Calculated properties

## Ni3 Ru1 Ti4 (P4/mmm, #123)
DFT (r2SCAN) results
K0: 182 GPa

## Al2 O1 Ti6 (Fm-3m, #225)
DFT (r2SCAN) results
K0: 143 GPa